## Ta4N3 in I4/mmm, H migration by the interstitial mechanism, at the highest saddle for diffusion in three dimensions, H next to 2 Ta and 2 N
r2SCAN meta-GGA results
d_min(H-Ta): 1.63 angstrom
d_min(H-N): 1.80 angstrom
separation of the hydrogen atom from the closest ideal H-neighboring nitrogen lattice site: 1.55 angstrom
site-to-site distance d for the H jump: 5.30 angstrom